Simulation summary

- Zn5Hg3S6Se2 [P3m1, no. 156], -0.8% (0001) biaxial strain: MACE-MPA-0 (machine-learned potential) mean atomic volume 23 Å³ per atom